{"compound": "AgBi6S9", "space_group": "C2/m", "system": "r²SCAN meta-GGA geometry, axes labelled c, a, b from longest to shortest", "method": "r2SCAN + SOC + Boltzmann transport with a constant mean free path", "remark": "not checked against measurements; without dispersion, so weakly bound layers or chains may lie too far apart", "transverse orbital magnetoresistance ratio averaged over three axes for field times mean free path of 100 T nm [%]": 2.1, "transverse orbital magnetoresistance ratio averaged over three axes for field times mean free path of 1000 T nm [%]": 76, "orbital contribution to the longitudinal magnetoresistance at Bλ = 100 T nm, averaged over x, y and z [%]": 1.1, "orbital contribution to the longitudinal magnetoresistance at Bλ = 1000 T nm, averaged over x, y and z [%]": 29}